Relaxed structures from a DFT study of interstitial Fe in Al2SbAs (P-4m2)

They can include metastable forms and reference structures, such as a clean host or a free molecule. Learned potentials proposed many of the starting structures, and made any amorphous part.

A periodic cell (Al24As12FeSb12, charge +1, atomic moments summing to 2.9 μB), relaxed in r2SCAN+rVV10:
49
Lattice="-4.1789 -8.3578 -5.9181 4.1789 -8.3578 5.9181 -8.3578 4.1789 5.9181" pbc="T T T"
As -2.101 -10.441 -2.971
As -6.278 -6.281 -2.964
As -2.1 -6.266 -2.975
Al -2.142 -12.531 -1.577
Al -6.259 -8.364 -1.588
Al -2.082 -8.343 -1.602
Al -6.248 -4.186 -1.626
Al -2.114 -4.182 -1.609
Sb -8.361 -4.125 -0.065
Sb -0.008 -12.545 -0.007
Sb -8.366 -8.366 0.03
Sb -4.17 -8.363 -0.012
Sb -4.192 -4.18 0.003
Sb -0.029 -4.177 -0.007
Sb -0.007 -0.017 -0.007
Al -0.012 -14.655 1.583
Al -4.169 -10.441 1.577
Al -0.001 -10.433 1.57
Al -4.179 -6.279 1.574
Al -0.014 -6.258 1.576
Al -8.386 -6.144 1.554
Al -8.366 -2.081 1.594
Al -4.19 -2.086 1.58
Al -0.031 -2.099 1.587
Fe -8.369 -8.383 2.841
As -6.281 -10.457 2.931
As -2.082 -10.458 2.937
As -6.292 -6.285 2.932
As -2.092 -6.28 2.944
As -6.272 -2.086 2.952
As -2.11 -2.085 2.962
Al -6.3 -12.551 4.3
Al -6.235 -8.376 4.339
Al -2.076 -8.37 4.293
Al 2.091 -8.372 4.313
Al -6.301 -4.181 4.291
Al -2.081 -4.188 4.284
Al -6.299 -0.003 4.331
Sb -4.187 -4.252 5.849
Sb -4.153 -8.366 5.905
Sb -0.001 -8.362 5.899
Sb -8.354 -4.169 5.908
Sb -0.031 -4.189 5.931
Al -4.186 -6.291 7.512
Al -0.006 -6.29 7.506
Al -4.186 -2.234 7.464
As -6.276 -6.277 8.862
As -2.092 -6.283 8.87
As -6.265 -2.091 8.859

A periodic cell (Al24As12FeSb12, charge +2, net moment 4 μB), relaxed in HSE06:
49
Lattice="-4.1789 -8.3578 -5.9181 4.1789 -8.3578 5.9181 -8.3578 4.1789 5.9181" pbc="T T T"
As -2.084 -10.465 -2.945
As -6.338 -6.271 -2.907
Al -2.097 -12.564 -1.612
Al -6.266 -8.385 -1.583
Al -2.089 -8.391 -1.597
Al -6.266 -4.141 -1.61
Al -2.103 -4.149 -1.601
Sb -4.169 -12.525 0.003
Sb -8.346 -8.355 0.016
Sb -4.175 -8.356 0
Sb -8.383 -4.164 -0.01
Sb -4.19 -4.185 -0.006
Sb -0.02 -4.173 0.001
Al -4.154 -10.441 1.589
Al 0.03 -10.425 1.605
Al -8.389 -6.269 1.6
Al -4.152 -6.27 1.579
Al -0.025 -6.269 1.588
Al -4.138 -2.094 1.573
Al 0.022 -2.099 1.612
Al -0.099 -14.605 1.684
Al -8.252 -2.105 1.69
As -2.072 -10.447 2.936
As 2.074 -6.264 2.939
As -6.265 -6.201 2.907
As -10.444 -2.089 2.939
As -6.268 -10.449 2.982
As 2.094 -10.425 2.978
As -2.094 -6.275 2.972
As -6.189 -2.089 3.001
As -2.07 -2.089 2.952
Al -6.267 -12.64 4.213
Al -6.288 -8.262 4.223
Al -2.074 -8.378 4.294
Al 2.078 -8.316 4.305
Al -2.07 -4.179 4.311
Al -6.253 -4.175 4.356
Al -6.269 -0.009 4.362
Sb -8.334 -12.516 5.916
Sb -8.341 -8.361 5.92
Sb -4.201 -8.389 5.906
Sb 0.001 -8.362 5.913
Sb -8.36 -4.176 5.912
Sb -4.147 -4.181 5.923
Fe -6.27 -10.452 5.972
Al -4.224 -6.266 7.505
Al -0.007 -6.267 7.476
Al -4.203 -2.092 7.514
As -2.105 -6.347 8.822

A periodic cell (Al24As12FeSb12, charge +1, net moment 3 μB), relaxed in HSE06:
49
Lattice="-4.1789 -8.3578 -5.9181 4.1789 -8.3578 5.9181 -8.3578 4.1789 5.9181" pbc="T T T"
As -2.089 -10.452 -2.95
As -2.092 -6.263 -2.955
As -6.308 -6.268 -2.926
Al -2.096 -12.548 -1.61
Al -6.27 -8.374 -1.588
Al -2.091 -8.375 -1.593
Al -2.099 -4.154 -1.597
Al -6.272 -4.149 -1.604
Sb -4.174 -12.528 0.003
Sb -0.005 -12.53 0.007
Sb -8.354 -8.352 0.008
Sb -4.179 -8.36 0.003
Sb 0 -8.352 -0.001
Sb -8.381 -4.17 -0.01
Sb -4.189 -4.186 -0.002
Sb -0.011 -4.163 0.002
Al -4.164 -10.444 1.597
Al 0.025 -10.429 1.601
Al -8.379 -6.264 1.599
Al -4.173 -6.273 1.59
Al -0.012 -6.258 1.584
Al -8.322 -2.071 1.63
Al -4.166 -2.094 1.581
Al 0.012 -2.08 1.603
Al -0.055 -14.595 1.658
As -2.074 -10.443 2.944
As -6.272 -6.262 2.941
As -6.266 -10.469 2.981
As 2.098 -10.428 2.972
As -2.088 -6.264 2.958
As -6.243 -2.107 2.971
As -2.083 -2.087 2.953
Al -6.261 -12.635 4.232
Al -2.06 -8.36 4.293
Al -6.262 -8.33 4.306
Al 2.103 -8.326 4.314
Al -6.265 -4.193 4.333
Al -2.079 -4.174 4.314
Al -6.272 -0.027 4.339
Sb -8.326 -12.514 5.918
Sb -4.149 -8.353 5.907
Sb 0.016 -8.364 5.91
Sb -4.165 -4.17 5.917
Fe -6.275 -10.476 5.955
Al -4.207 -6.259 7.501
Al 0.003 -6.272 7.483
Al -4.19 -2.085 7.515
As -2.096 -6.34 8.829
As -6.275 -2.082 8.864

A periodic cell (Al24As12FeSb12, net moment 2 μB), relaxed in HSE06 with forces of up to 0.38 eV/Å left:
49
Lattice="-4.1789 -8.3578 -5.9181 4.1789 -8.3578 5.9181 -8.3578 4.1789 5.9181" pbc="T T T"
As -2.093 -10.453 -2.957
As -6.27 -6.27 -2.961
As -2.084 -6.269 -2.949
Al -2.102 -12.549 -1.611
Al -6.267 -8.36 -1.599
Al -2.089 -8.37 -1.601
Al -6.258 -4.17 -1.615
Al -2.087 -4.17 -1.6
Sb -0.023 -12.516 0
Sb -8.352 -8.355 0.005
Sb -4.177 -8.357 0
Sb -8.328 -4.194 0.002
Sb -4.178 -4.182 -0.005
Sb 0.001 -4.178 0.001
Sb -0.015 -0.02 -0.002
Al -0.002 -14.625 1.598
Al -4.168 -10.447 1.59
Al 0.012 -10.435 1.597
Al -8.37 -6.272 1.602
Al -4.18 -6.268 1.592
Al -0.011 -6.267 1.587
Al -8.336 -2.09 1.612
Al -4.173 -2.091 1.586
Al 0.002 -2.098 1.6
As -6.264 -10.452 2.95
As -2.083 -10.445 2.949
As 2.088 -10.44 2.967
As -6.27 -6.264 2.957
As -2.092 -6.269 2.959
As -6.25 -2.09 2.968
As -2.089 -2.091 2.96
Al -6.264 -12.55 4.308
Al -6.27 -8.352 4.308
Al -2.082 -8.364 4.309
Al 2.082 -8.341 4.311
Al -6.264 -4.182 4.325
Al -2.092 -4.18 4.319
Al -6.264 0.001 4.328
Fe -6.258 -10.447 5.93
Sb 0.001 -8.356 5.917
Sb -4.157 -8.339 5.923
Sb -8.357 -4.176 5.916
Sb -4.176 -4.178 5.923
Sb -0.003 -4.179 5.917
Al -4.191 -6.258 7.523
Al -0.001 -6.268 7.508
Al -4.185 -2.088 7.51
As -2.088 -6.279 8.875
As -6.274 -2.089 8.865

A periodic cell (Al24As12FeSb12, charge -1, net moment 3 μB), relaxed in HSE06:
49
Lattice="-4.1789 -8.3578 -5.9181 4.1789 -8.3578 5.9181 -8.3578 4.1789 5.9181" pbc="T T T"
As -6.313 -6.264 -2.96
As -2.083 -10.45 -2.949
Al -2.103 -12.544 -1.606
Al -6.284 -8.354 -1.597
Al -2.086 -8.363 -1.598
Al -6.281 -4.17 -1.612
Al -2.072 -4.176 -1.61
Sb -0.009 -12.522 0.004
Sb -8.347 -8.344 0.03
Sb -4.186 -8.349 -0.006
Sb -8.373 -4.151 0.001
Sb -4.175 -4.182 -0.027
Sb -0.004 -0.014 0.003
Al -0.019 -14.624 1.621
Al -4.176 -10.445 1.585
Al 0.002 -10.425 1.602
Al -4.181 -6.255 1.585
Al -0.012 -6.266 1.598
Al -8.363 -6.243 1.606
Al -4.129 -2.091 1.568
Al 0.014 -2.107 1.609
Al -8.286 -2.076 1.68
As -2.093 -10.446 2.945
As -6.267 -10.451 2.961
As 2.084 -10.444 2.96
As -2.1 -6.271 2.963
As -6.266 -6.216 2.953
As -10.435 -2.092 2.95
As -6.173 -2.094 2.974
As -2.072 -2.091 2.964
Al -6.294 -12.575 4.254
Al -2.09 -8.364 4.308
Al -6.289 -8.331 4.263
Al 2.09 -8.347 4.301
Al -6.249 -4.167 4.33
Al -2.098 -4.181 4.325
Al -6.247 -0.02 4.331
Fe -6.249 -10.452 5.923
Sb -4.192 -8.374 5.915
Sb 0.005 -8.358 5.897
Sb -8.352 -4.168 5.917
Sb -4.174 -4.193 5.945
Sb -0.008 -4.185 5.921
Sb -8.348 -0.005 5.918
Al -4.2 -6.289 7.525
Al -0.029 -6.284 7.506
Al -4.181 -2.092 7.519
As -2.105 -6.332 8.871
As -6.27 -2.086 8.871

A periodic cell (Al24As12FeSb12, charge -2, net moment 2 μB), relaxed in HSE06 with forces of up to 0.11 eV/Å left:
49
Lattice="-4.1789 -8.3578 -5.9181 4.1789 -8.3578 5.9181 -8.3578 4.1789 5.9181" pbc="T T T"
Al -4.188 -7.325 -3.59
As -6.351 -6.109 -3.012
Fe -4.178 -9.367 -2.224
Al -6.23 -8.2 -1.698
Al -2.111 -8.215 -1.709
Al -1.943 -12.53 -1.571
Al -6.287 -4.107 -1.607
Al -2.065 -4.084 -1.626
Sb -4.15 -12.443 -0.072
Sb -0.042 -8.375 -0.05
Sb -8.307 -8.301 -0.038
Sb -8.381 -4.106 -0.011
Sb -4.173 -4.127 -0.031
Sb 0.01 -12.823 0.136
Sb -4.157 -8.337 0.131
Al -0.014 -10.554 1.434
Al 0.008 -6.271 1.528
Al 0.011 -1.981 1.5
Al -4.173 -10.433 1.646
Al -8.356 -6.209 1.568
Al -4.174 -6.192 1.592
Al -8.346 -1.994 1.56
Al -4.175 -2.024 1.562
As -2.044 -10.416 2.936
As -2.067 -6.251 2.926
As -6.267 -6.218 2.946
As -6.259 -2.027 2.931
As -10.384 -1.935 2.919
As -6.282 -10.389 2.952
As -10.387 -6.31 2.959
As -2.139 -2.112 2.952
Al 2.067 -8.318 4.214
Al -6.278 -12.489 4.271
Al -2.081 -8.331 4.275
Al -2.09 -4.173 4.289
Al -6.289 -4.127 4.302
Al -6.258 0.055 4.319
Al -6.395 -8.295 4.359
Sb -4.189 -8.302 5.839
Sb 0.013 -8.295 5.881
Sb -4.177 -4.141 5.892
Sb -8.356 0.036 5.917
Al -0.03 -6.173 7.445
Al -4.203 -6.239 7.474
Al -4.173 -2.037 7.473
As -6.311 -6.226 8.798
As -2.104 -6.228 8.83
As -6.273 -2.041 8.822
Sb -4.212 -4.126 11.683

A periodic cell (Al24As12FeSb12, charge -4), relaxed in HSE06 with forces of up to 0.16 eV/Å left:
49
Lattice="-4.1789 -8.3578 -5.9181 4.1789 -8.3578 5.9181 -8.3578 4.1789 5.9181" pbc="T T T"
Al -4.18 -9.346 -3.609
As -6.237 -6.194 -2.955
As -2.139 -6.168 -2.92
Fe -4.193 -7.471 -2.345
Al -2.055 -12.632 -1.651
Al -6.17 -8.496 -1.73
Al -2.192 -8.478 -1.744
Al -6.304 -4.165 -1.619
Al -1.954 -4.155 -1.554
Sb -0.118 -8.347 -0.06
Sb -4.173 -4.261 -0.068
Sb -0.02 -12.642 0.022
Sb -8.376 -4.209 0.028
Sb -4.173 -8.324 0.115
Sb 0.014 -3.892 0.162
Al -0.02 -6.172 1.437
Al 0.015 -14.858 1.487
Al -4.149 -10.455 1.538
Al -0.036 -10.466 1.514
Al -8.327 -6.371 1.556
Al -4.216 -2.2 1.554
Al -4.157 -6.271 1.654
Al -8.46 -2.14 1.672
As -6.238 -10.491 2.924
As 2.04 -10.491 2.89
As -10.371 -6.439 2.902
As -2.166 -2.258 2.901
As -6.295 -2.132 2.939
As -2.086 -10.434 2.958
As -6.273 -6.293 2.986
As -2.026 -6.293 2.956
Al -6.227 -12.628 4.232
Al 2.059 -8.399 4.175
Al -6.286 -8.403 4.329
Al -2.059 -8.363 4.308
Al -6.327 -4.197 4.339
Al -2.084 -4.237 4.307
Al -6.373 -0.072 4.383
Sb -4.11 -0.039 5.797
Sb -4.167 -8.426 5.913
Sb 0.049 -8.421 5.907
Sb -4.185 -4.23 5.907
Sb 0.027 -4.229 5.903
Al -4.192 -6.32 7.505
Al 0.094 -6.331 7.524
Al -4.157 -2.09 7.456
As -2.054 -6.376 8.817
As -6.289 -2.131 8.772
Sb -4.191 -4.312 11.587

A periodic cell (Al24As12FeSb12, charge -4), relaxed in HSE06 with forces of up to 0.16 eV/Å left:
49
Lattice="-4.1789 -8.3578 -5.9181 4.1789 -8.3578 5.9181 -8.3578 4.1789 5.9181" pbc="T T T"
Al -4.183 -9.326 -3.603
As -6.283 -6.188 -2.985
As -2.08 -6.174 -2.943
Fe -4.192 -7.378 -2.279
Al -2.05 -12.627 -1.657
Al -6.186 -8.474 -1.702
Al -2.177 -8.472 -1.728
Al -6.296 -4.178 -1.603
Al -1.938 -4.163 -1.547
Sb -4.157 -4.269 -0.057
Sb -0.011 -12.635 0.006
Sb -0.104 -8.361 -0.046
Sb -8.384 -4.223 0.016
Sb -4.165 -8.364 0.155
Sb 0.03 -3.898 0.151
Al -0.028 -6.181 1.437
Al 0.023 -14.841 1.484
Al -0.027 -10.479 1.525
Al -4.162 -10.51 1.572
Al -8.326 -6.366 1.566
Al -4.211 -2.183 1.553
Al -8.408 -2.146 1.626
Al -4.171 -6.279 1.665
As -6.24 -10.51 2.936
As -10.386 -6.423 2.893
As -2.167 -2.222 2.908
As -6.28 -2.128 2.939
As -2.088 -10.462 2.954
As -6.269 -6.291 2.996
As -2.049 -6.285 2.955
Al -6.23 -12.639 4.223
Al 2.066 -8.406 4.18
Al -6.289 -8.413 4.303
Al -2.079 -8.371 4.295
Al -6.325 -4.193 4.331
Al -2.104 -4.22 4.309
Al -6.361 -0.065 4.367
Sb -4.125 -0.038 5.821
Sb -4.173 -8.426 5.899
Sb 0.032 -8.425 5.882
Sb -4.194 -4.22 5.916
Sb 0.018 -4.226 5.874
Al -4.182 -6.324 7.493
Al 0.046 -6.33 7.481
Al -4.157 -2.084 7.474
As -2.056 -6.375 8.812
As -6.299 -6.323 8.807
As -6.3 -2.137 8.768
Sb -4.189 -4.319 11.601

A periodic cell (Al24As12FeSb12, charge -3, net moment 1 μB), relaxed in HSE06:
49
Lattice="-4.1789 -8.3578 -5.9181 4.1789 -8.3578 5.9181 -8.3578 4.1789 5.9181" pbc="T T T"
Al -4.203 -7.371 -3.596
As -6.351 -6.11 -2.995
Fe -4.208 -9.352 -2.27
Al -6.185 -8.215 -1.668
Al -2.166 -8.247 -1.716
Al -1.934 -12.542 -1.582
Al -6.289 -4.114 -1.594
Al -2.07 -4.093 -1.623
Sb -4.142 -12.436 -0.071
Sb -0.07 -8.37 -0.064
Sb -8.289 -8.295 -0.036
Sb -8.39 -4.114 0.001
Sb -4.174 -4.115 -0.016
Sb 0 -4.118 -0.001
Sb 0.016 -12.824 0.137
Sb -4.134 -8.301 0.15
Al -0.02 -10.547 1.429
Al -0.003 -6.26 1.513
Al 0.019 -1.941 1.491
Al -4.156 -10.406 1.63
Al -8.375 -6.213 1.604
Al -4.169 -6.185 1.602
Al -8.373 -2.001 1.578
Al -4.16 -2.018 1.601
As -6.264 -10.379 2.943
As -2.042 -10.421 2.948
As -10.418 -6.349 2.941
As -2.06 -6.252 2.937
As -2.113 -2.139 2.926
As -6.274 -2.029 2.93
As -10.413 -1.94 2.923
As -6.257 -6.205 2.952
Al 2.06 -8.324 4.197
Al -6.269 -12.485 4.256
Al -2.071 -8.332 4.28
Al -2.081 -4.169 4.28
Al -6.299 -4.123 4.313
Al -6.252 0.045 4.329
Al -6.389 -8.284 4.357
Sb -4.185 -8.309 5.845
Sb 0.022 -8.299 5.891
Sb -4.169 -4.14 5.891
Al -4.2 -6.239 7.474
Al -0.016 -6.167 7.45
Al -4.166 -2.033 7.471
As -6.315 -6.235 8.792
As -2.097 -6.235 8.828
As -6.277 -2.05 8.806
Sb -4.211 -4.11 11.639

A periodic cell (Al24As12FeSb12, charge -3, net moment 1 μB), relaxed in HSE06:
49
Lattice="-4.1789 -8.3578 -5.9181 4.1789 -8.3578 5.9181 -8.3578 4.1789 5.9181" pbc="T T T"
Al -4.194 -7.324 -3.587
As -6.344 -6.085 -3.015
Fe -4.203 -9.357 -2.232
Al -6.236 -8.168 -1.701
Al -2.125 -8.22 -1.713
Al -1.944 -12.546 -1.582
Al -6.284 -4.101 -1.593
Al -2.06 -4.089 -1.625
Sb -4.153 -12.451 -0.083
Sb -0.053 -8.37 -0.055
Sb -8.308 -8.297 -0.038
Sb -8.385 -4.108 0
Sb -4.164 -4.133 -0.025
Sb 0.013 -12.816 0.13
Sb -4.163 -8.341 0.132
Al -0.014 -10.545 1.438
Al -0.003 -6.271 1.525
Al 0.017 -1.97 1.496
Al -4.165 -10.447 1.645
Al -8.363 -6.219 1.577
Al -4.183 -6.193 1.601
Al -8.343 -1.99 1.561
Al -4.163 -2.027 1.575
As -6.269 -10.392 2.948
As -2.043 -10.417 2.94
As -2.075 -6.263 2.925
As -6.272 -6.221 2.948
As -6.252 -2.029 2.933
As -10.386 -1.938 2.919
As -10.406 -6.319 2.962
As -2.126 -2.118 2.977
Al 2.064 -8.319 4.206
Al -6.269 -12.482 4.263
Al -6.399 -8.298 4.344
Al -2.079 -8.337 4.278
Al -2.099 -4.19 4.287
Al -6.29 -4.13 4.297
Al -6.252 0.055 4.309
Sb -4.192 -8.295 5.84
Sb 0.017 -8.301 5.887
Sb -4.183 -4.143 5.896
Sb -8.35 0.045 5.914
Al -0.022 -6.172 7.444
Al -4.192 -6.234 7.482
Al -4.165 -2.033 7.478
As -6.307 -6.23 8.798
As -2.087 -6.223 8.835
As -6.277 -2.052 8.804
Sb -4.21 -4.114 11.676

A periodic cell (Al24As12FeSb12, net moment 4 μB), relaxed in HSE06:
49
Lattice="-4.1789 -8.3578 -5.9181 4.1789 -8.3578 5.9181 -8.3578 4.1789 5.9181" pbc="T T T"
As -2.083 -10.448 -2.951
As -2.088 -6.264 -2.958
As -6.326 -6.27 -2.938
Al -2.103 -12.539 -1.603
Al -6.279 -8.367 -1.59
Al -2.087 -8.367 -1.593
Al -6.277 -4.161 -1.606
Al -2.085 -4.162 -1.604
Sb -4.186 -12.532 0.007
Sb -0.013 -12.526 0.008
Sb -8.352 -8.352 0.023
Sb -4.183 -8.354 0.002
Sb -8.38 -4.172 -0.01
Sb -4.181 -4.185 -0.014
Al -4.177 -10.443 1.601
Al 0.013 -10.426 1.6
Al -8.362 -6.256 1.605
Al -4.181 -6.263 1.591
Al -0.009 -6.257 1.592
Al -8.327 -2.071 1.625
Al -4.15 -2.095 1.579
Al 0.019 -2.081 1.6
Al -0.05 -14.594 1.66
As -2.083 -10.443 2.946
As -6.267 -10.466 2.991
As 2.093 -10.433 2.963
As -2.093 -6.262 2.957
As 2.086 -6.258 2.954
As -6.268 -6.243 2.955
As -6.224 -2.106 2.955
As -2.073 -2.085 2.954
Al -6.262 -12.635 4.227
Al -2.064 -8.356 4.295
Al -6.268 -8.334 4.305
Al 2.109 -8.335 4.31
Al -6.257 -4.176 4.322
Al -2.089 -4.173 4.316
Al -6.259 -0.042 4.331
Sb -8.326 -12.513 5.92
Fe -6.282 -10.477 5.939
Sb -4.155 -8.352 5.903
Sb 0.02 -8.367 5.901
Sb -8.352 -4.166 5.917
Sb -4.17 -4.175 5.928
Sb -8.355 0.01 5.919
Al -4.202 -6.27 7.507
Al -0.018 -6.283 7.489
Al -4.181 -2.088 7.526
As -2.104 -6.36 8.843

A periodic cell (Al24As12FeSb12, charge -1, net moment 1 μB), relaxed in HSE06 with forces of up to 0.13 eV/Å left:
49
Lattice="-4.1789 -8.3578 -5.9181 4.1789 -8.3578 5.9181 -8.3578 4.1789 5.9181" pbc="T T T"
Al -4.189 -7.167 -3.681
As -6.366 -6.137 -2.978
Fe -4.182 -9.368 -2.288
Al -6.299 -8.221 -1.662
Al -2.052 -8.238 -1.656
Al -1.96 -12.509 -1.559
Al -6.283 -4.087 -1.612
Al -2.077 -4.087 -1.615
Sb -4.156 -12.442 -0.07
Sb -8.341 -8.308 -0.006
Sb -8.375 -4.105 -0.021
Sb -4.179 -4.102 -0.03
Sb 0.006 -12.838 0.136
Sb -4.174 -8.312 0.062
Al -0.001 -10.579 1.468
Al 0.026 -2.096 1.472
Al -8.347 -2.003 1.547
Al -4.201 -1.997 1.548
Al -4.183 -10.415 1.611
Al 0.014 -6.302 1.555
Al -8.33 -6.192 1.559
Al -4.178 -6.178 1.573
As -6.277 -10.385 2.949
As -2.06 -10.401 2.92
As -10.37 -6.271 2.949
As -6.257 -6.225 2.948
As -2.08 -6.236 2.921
As -2.145 -2.077 2.927
As -6.267 -2.033 2.932
As -10.371 -1.972 2.957
Al 2.071 -8.309 4.248
Al -6.269 -12.479 4.277
Al -2.099 -8.318 4.277
Al -6.279 -4.132 4.303
Al -2.086 -4.147 4.285
Al -6.25 0.054 4.305
Al -6.384 -8.304 4.367
Sb -4.196 -8.295 5.853
Sb -0.002 -8.28 5.867
Sb -8.362 -4.229 5.904
Sb -4.173 -4.134 5.886
Sb -8.346 -0.042 5.889
Al -0.036 -6.176 7.438
Al -4.195 -6.228 7.472
Al -4.178 -2.051 7.486
As -6.292 -6.221 8.821
As -2.101 -6.22 8.837
As -6.269 -2.036 8.845
Sb -4.193 -4.202 11.722

A periodic cell (Al24As12FeSb12, charge -1, net moment 3 μB), relaxed in HSE06 with forces of up to 0.13 eV/Å left:
49
Lattice="-4.1789 -8.3578 -5.9181 4.1789 -8.3578 5.9181 -8.3578 4.1789 5.9181" pbc="T T T"
Al -4.183 -7.259 -3.672
As -6.342 -6.132 -3.002
Fe -4.175 -9.452 -2.202
Al -6.247 -8.185 -1.65
Al -2.082 -8.204 -1.644
Al -6.288 -4.102 -1.613
Al -2.078 -4.1 -1.632
Al -1.957 -12.549 -1.549
Sb -4.149 -12.442 -0.051
Sb -0.015 -8.378 -0.016
Sb -8.334 -8.308 -0.027
Sb -8.379 -4.111 -0.019
Sb -4.179 -4.118 -0.034
Sb 0.004 -12.829 0.15
Sb -4.155 -8.273 0.153
Al 0.017 -1.992 1.387
Al -0.008 -10.564 1.457
Al 0.001 -6.266 1.544
Al -4.197 -2.012 1.531
Al -4.174 -10.413 1.629
Al -8.339 -6.205 1.55
Al -4.185 -6.141 1.631
Al -8.338 -2.004 1.553
As -6.277 -10.379 2.938
As -2.054 -10.409 2.929
As -2.074 -6.237 2.942
As -2.122 -2.106 2.932
As -10.379 -1.973 2.928
As -6.253 -2.038 2.929
As -10.406 -6.31 2.959
As -6.284 -6.219 2.969
Al 2.055 -8.324 4.209
Al -6.259 -12.483 4.25
Al -2.093 -8.328 4.281
Al -2.08 -4.168 4.307
Al -6.285 -4.123 4.31
Al -6.254 0.05 4.295
Al -6.389 -8.309 4.372
Sb -4.191 -8.302 5.85
Sb 0.008 -8.282 5.869
Sb -4.174 -4.139 5.89
Sb -8.355 -0.002 5.878
Al -4.2 -6.236 7.473
Al -0.03 -6.183 7.451
Al -4.179 -2.046 7.479
As -6.303 -6.238 8.805
As -2.101 -6.227 8.828
As -6.277 -2.042 8.825
Sb -4.203 -4.119 11.647

A periodic cell (Al24As12FeSb12, charge +2, net moment 4 μB), relaxed in DD-RSH-CAM with forces of up to 0.12 eV/Å left:
49
Lattice="-4.1789 -8.3578 -5.9181 4.1789 -8.3578 5.9181 -8.3578 4.1789 5.9181" pbc="T T T"
As -2.085 -10.465 -2.945
As -6.35 -6.272 -2.898
Al -2.103 -12.564 -1.614
Al -6.266 -8.388 -1.582
Al -2.09 -8.39 -1.598
Al -6.261 -4.139 -1.611
Al -2.1 -4.149 -1.601
Sb -4.171 -12.523 0.004
Sb -8.344 -8.359 0.017
Sb -4.175 -8.356 0
Sb -8.372 -4.174 -0.008
Sb -4.187 -4.186 -0.006
Sb -0.02 -4.176 0.002
Al -4.157 -10.439 1.591
Al 0.028 -10.418 1.605
Al -8.391 -6.275 1.599
Al -4.149 -6.27 1.578
Al -0.025 -6.269 1.588
Al -4.134 -2.094 1.574
Al 0.019 -2.105 1.614
Al -0.115 -14.61 1.69
Al -8.236 -2.099 1.694
As -2.073 -10.446 2.935
As 2.074 -6.264 2.938
As -6.265 -6.19 2.899
As -10.443 -2.089 2.938
As -6.27 -10.45 2.985
As 2.093 -10.427 2.976
As -2.092 -6.273 2.97
As -6.177 -2.09 3.008
As -2.07 -2.091 2.955
Al -6.274 -12.655 4.211
Al -6.281 -8.246 4.217
Al -2.067 -8.375 4.289
Al 2.071 -8.319 4.3
Al -2.07 -4.179 4.31
Al -6.251 -4.174 4.36
Al -6.269 -0.01 4.365
Sb -8.354 -12.531 5.919
Sb -8.352 -8.351 5.921
Sb -4.181 -8.375 5.907
Sb 0.001 -8.364 5.913
Sb -8.361 -4.172 5.911
Sb -4.144 -4.178 5.924
Fe -6.271 -10.451 5.97
Al -4.223 -6.261 7.504
Al -0.009 -6.268 7.472
Al -4.202 -2.093 7.515
As -2.105 -6.356 8.817

A periodic cell (Al24As12FeSb12, charge +1, net moment 3 μB), relaxed in DD-RSH-CAM:
49
Lattice="-4.1789 -8.3578 -5.9181 4.1789 -8.3578 5.9181 -8.3578 4.1789 5.9181" pbc="T T T"
As -2.09 -10.451 -2.951
As -2.092 -6.263 -2.953
As -6.313 -6.269 -2.923
Al -2.101 -12.547 -1.612
Al -6.27 -8.375 -1.588
Al -2.091 -8.374 -1.593
Al -2.098 -4.155 -1.597
Al -6.269 -4.149 -1.605
Sb -4.175 -12.527 0.004
Sb -0.014 -12.521 0.006
Sb -8.354 -8.354 0.009
Sb -4.179 -8.36 0.003
Sb -0.001 -8.35 -0.001
Sb -8.372 -4.176 -0.009
Sb -4.187 -4.186 -0.001
Sb -0.011 -4.164 0.002
Al -4.165 -10.444 1.599
Al 0.024 -10.425 1.603
Al -8.379 -6.267 1.6
Al -4.171 -6.273 1.588
Al -0.011 -6.258 1.585
Al -8.314 -2.071 1.634
Al -4.164 -2.094 1.582
Al 0.01 -2.084 1.604
Al -0.062 -14.595 1.66
As -2.075 -10.443 2.944
As -6.271 -6.256 2.937
As -6.266 -10.469 2.983
As 2.097 -10.429 2.971
As -2.087 -6.263 2.957
As -6.237 -2.108 2.975
As -2.083 -2.087 2.954
Al -6.262 -12.646 4.23
Al -2.056 -8.359 4.29
Al -6.262 -8.32 4.302
Al 2.1 -8.327 4.311
Al -6.264 -4.193 4.335
Al -2.079 -4.175 4.313
Al -6.272 -0.028 4.34
Sb -8.336 -12.522 5.918
Sb 0.016 -8.365 5.91
Sb -4.141 -8.347 5.906
Sb -4.163 -4.168 5.917
Fe -6.274 -10.476 5.955
Al -4.207 -6.257 7.501
Al 0.002 -6.272 7.482
Al -4.189 -2.085 7.517
As -2.096 -6.347 8.825
As -6.276 -2.082 8.864

A periodic cell (Al24As12FeSb12, net moment 2 μB), relaxed in DD-RSH-CAM:
49
Lattice="-4.1789 -8.3578 -5.9181 4.1789 -8.3578 5.9181 -8.3578 4.1789 5.9181" pbc="T T T"
As -2.087 -10.455 -2.95
As -6.306 -6.265 -2.943
Al -2.099 -12.55 -1.608
Al -6.275 -8.364 -1.594
Al -2.089 -8.366 -1.605
Al -6.277 -4.16 -1.61
Al -2.086 -4.174 -1.613
Sb -0.009 -12.52 -0.002
Sb -4.181 -8.353 -0.004
Sb -8.345 -8.346 0.025
Sb -8.366 -4.156 0.003
Sb -4.178 -4.182 -0.02
Sb -0.005 -4.181 -0.003
Sb -0.018 -0.023 0
Al -0.046 -14.627 1.615
Al -4.17 -10.443 1.588
Al 0.009 -10.431 1.599
Al -4.169 -6.261 1.582
Al -0.014 -6.267 1.59
Al -8.374 -6.249 1.601
Al -4.137 -2.092 1.572
Al 0.009 -2.108 1.609
Al -8.25 -2.088 1.69
As -2.085 -10.442 2.945
As -6.264 -6.214 2.934
As -10.433 -2.092 2.934
As -6.27 -10.448 2.962
As 2.085 -10.441 2.962
As -2.093 -6.272 2.966
As 2.083 -6.268 2.951
As -6.172 -2.09 3.003
As -2.076 -2.095 2.963
Al -6.295 -12.588 4.262
Al -2.097 -8.367 4.311
Al -6.29 -8.302 4.251
Al 2.081 -8.345 4.304
Al -6.249 -4.176 4.344
Al -2.091 -4.182 4.325
Al -6.253 -0.003 4.345
Fe -6.251 -10.446 5.921
Sb -4.192 -8.377 5.924
Sb -0.003 -8.357 5.903
Sb -8.358 -4.174 5.913
Sb -4.166 -4.193 5.942
Sb 0 -4.179 5.92
Al -4.203 -6.284 7.519
Al -0.013 -6.274 7.499
Al -4.189 -2.091 7.514
As -2.098 -6.319 8.858
